{"compound": "AgFPbSe", "space_group": "P4/nmm, No. 129", "method": "LDA", "calculated energy gap [eV]": 1.00}